{"formula": "Mo(110)-(2×1)-O (0.5 ML, threefold hollow sites)", "case": "MoO2Cl2 adsorbed on a full inhibitor layer of aniline (bound by aniline → C6H6N* + ½ H2; 3.9 per nm²), supercell area 1.82 nm², p_gas = 10 Pa", "xc": "transition-state theory on r2SCAN+rVV10", "remark": "not checked against measurements; with estimated vibrations", "log10 of the equilibrium fractional coverage by the intact molecule, ignoring reactions (400 °C)": -9.1}
{"formula": "amorphous MoO3 with 4.1 OH per nm² (a model of molybdenum's native oxide), carrying the product of O-H* + Ru(acac)2(CO)2 → O-Ru(acac)(CO)2* + Hacac", "case": "reaction Ru(acac)(CO)2* + H2 → RuH(CO)2* + Hacac, supercell area 1.46 nm², p_gas = 10 Pa", "xc": "transition-state theory on rev-vdW-DF2//r2SCAN+rVV10", "remark": "not checked against measurements; a lower path may exist; one patch of a glass that a learned potential made; the precursor's own reaction is doubtful", "log10 of the net rate per site in s⁻¹, ignoring competing reactions (150 °C)": -18.4, "log10 of the net rate per site in s⁻¹, ignoring competing reactions (250 °C)": -14.1, "log10 of the net rate per site in s⁻¹, ignoring competing reactions (350 °C)": -11.1, "log10 of the net rate per site in s⁻¹, ignoring competing reactions (450 °C)": -9.0}
{"formula": "amorphous HfO2 with 6.7 OH per 100 Å² of surface", "case": "reaction O-H* + HfCp(OMe)3 → O-Hf(OMe)3* + CpH (HfCp(OMe)3 = (cyclopentadienyl)trimethoxohafnium) at a full inhibitor layer of aniline (bound by aniline + OH* → C6H6N* + H2O; 4.2 per nm²), less one molecule per cell,, supercell area 1.19 nm², p_gas = 10 Pa", "xc": "transition-state theory on optB88-vdW//r2SCAN+rVV10", "remark": "not checked against measurements; a higher saddle may lie on the way; one patch of a glass that a learned potential made; the top may be a constrained point on the way into the layer; with estimated vibrations", "log10 of the net rate per site in s⁻¹, ignoring competing reactions (150 °C)": -4.9, "log10 of the net rate per site in s⁻¹, ignoring competing reactions (250 °C)": -5.7, "log10 of the net rate per site in s⁻¹, ignoring competing reactions (350 °C)": -6.2}
{"formula": "clean (110) facet of W", "case": "H2O adsorbed on a full inhibitor layer of butylamine (bound by BuNH2 → C4H10N* + ½ H2; 6.1 per nm²), 1.48 nm² surface unit cell", "xc": "r2SCAN+rVV10", "shortest distance from the molecule's H to the surface's H [Å]": 2.17, "net Bader charge of the adsorbed molecule [e]": 0.00}
{"formula": "TiN(111), with a full layer of O in the places of the next N, and H on one O in three, carrying the product of O-H* + Ru(dmbd)(CO)3 → O-Ru(CO)3(dmbd·H)*", "case": "H2 adsorbed, 0.93 nm² surface unit cell", "xc": "r2SCAN+rVV10", "remark": "includes a rearrangement of the surface", "change in the cell's dipole moment on adsorption (positive if its positive end points outward) [e Å]": 0.02, "change in work function on adsorption [eV]": -0.03, "zero-point correction to the adsorption energy [eV]": 0.19, "harmonic entropy of adsorption (250 °C, 1 bar) [J/(mol K)]": -121}
{"formula": "clean (111) facet of Cu", "case": "reaction Co(iPr-amd)2 → C16H33CoN4* + H* (by C-H scission; Co(iPr-amd)2 = bis(N,N'-diisopropylacetamidinato)cobalt), supercell area 1.48 nm², p_gas = 10 Pa", "xc": "transition-state theory on optB88-vdW//r2SCAN+rVV10", "remark": "r2SCAN+rVV10 missed its lab check on sticking probabilities; a lower, reacted state exists", "log10 of the reverse rate constant in s⁻¹ (250 °C)": 6.9, "log10 of the reaction probability per collision (250 °C)": -0.1}
{"formula": "dried amorphous SiO2 surface exposing strained Si sites (free OH density 1.4 nm⁻²)", "case": "reaction [C4H9S]* + Ru(EtCp)2 → EtCp* + [C4H9S]Ru(EtCp) (Ru(EtCp)2 = bis(ethylcyclopentadienyl)ruthenium) at a full inhibitor layer of butanethiol (bound by BuSH → C4H9S* + H*; 0.7 per nm²), supercell area 1.45 nm², p_gas = 10 Pa", "xc": "transition-state theory on r2SCAN+rVV10", "remark": "not checked against measurements; from a constrained structure, not a true saddle; one patch of a glass that a learned potential made; the slab has a lower form; with estimated vibrations", "log10 of the net rate per site in s⁻¹, ignoring competing reactions (150 °C)": -30.6, "log10 of the net rate per site in s⁻¹, ignoring competing reactions (250 °C)": -25.4, "log10 of the net rate per site in s⁻¹, ignoring competing reactions (350 °C)": -21.8}
{"formula": "bare Ru(0001)", "case": "(cyclopentadienyl)tris(dimethylamido)hafnium adsorbed on a full inhibitor layer of (dimethylamino)dimethyl(octyl)silane (bound by SiMe2(nOct)(NMe2) → SiC12H28N* + ½ H2; 1.9 per nm²), 1.57 nm² cell", "xc": "transition-state theory on r2SCAN+rVV10", "remark": "not checked against measurements; may include the layer's own decomposition; the inhibitors move aside, over an unknown barrier; with estimated vibrations", "log10 of the prefactor of molecular desorption in s⁻¹ (250 °C)": 19.1}
{"formula": "4H-SiC(0001) with 1 ML of H (one atop each surface Si)", "case": "reaction Si-H* + Hf(MeCp)2Me(OMe) → Si-Hf(MeCp)2(OMe)* + CH4 (Hf(MeCp)2Me(OMe) = methoxo(methyl)bis(methylcyclopentadienyl)hafnium), supercell area 0.98 nm², p_gas = 10 Pa", "xc": "transition-state theory on optB88-vdW//r2SCAN+rVV10", "remark": "r2SCAN+rVV10 missed its lab check on sticking probabilities; a lower path may exist; on the hexagonally stacked one of this polytype's two terraces", "Arrhenius activation energy of the reaction from the adsorbed state (250 °C) [eV]": 2.32, "log10 of the rate constant of the reaction from the adsorbed state in s⁻¹ (250 °C)": -10.7, "log10 of the reverse rate constant in s⁻¹ (250 °C)": -3.3, "log10 of the reaction probability per collision (250 °C)": -21.5}
{"formula": "disordered RuO2 layer on Ru(0001), with 3.8 OH per nm² (a model of ruthenium's native oxide), carrying the product of O-H* + MoO2Br2 → O-MoO2Br* + HBr", "case": "H2 adsorbed, 1.57 nm² surface unit cell", "xc": "RPBE//r2SCAN+rVV10", "remark": "not checked against measurements; its electronic state is in doubt; one patch of a glass that a learned potential made", "molecular adsorption energy (negative if bound) [eV]": 0.01}
{"formula": "Si(100)-(2×1), with one H on each dimer atom, carrying the product of Si-H* + Ru(C6H6)(chd) → Si-Ru(C6H6)(chd·H)*", "case": "reaction Ru(C6H6)(chd·H)* + H2 → RuH(C6H6)* + chd·H2, 1.18 nm² surface unit cell", "xc": "optB88-vdW//r2SCAN+rVV10", "remark": "not checked against measurements; a higher saddle may lie on the way; a lower path may exist; the saddle covers only part of the step", "activation barrier (from the adsorbed state) [eV]": 0.91, "transition-state energy (relative to the separated reactants) [eV]": 0.80}